First-principles data

crystal; space group; case; method; calculated band gap [eV]
ZrTiAs; -; (100) film, about 8 Å thick, with Ta for the outermost Ti; MS1; 0.00
Ag8Cu; P-1; (001) surface, 12.2 Å film; r2SCAN+D3(BJ)-ATM; 0.00